Calculated properties

SrCaCoF7 in Pnma, no. 62, (100) surface plane, F termination above CaF4 / r2SCAN+U / calculated band gap energy at the crystal face 1.73 eV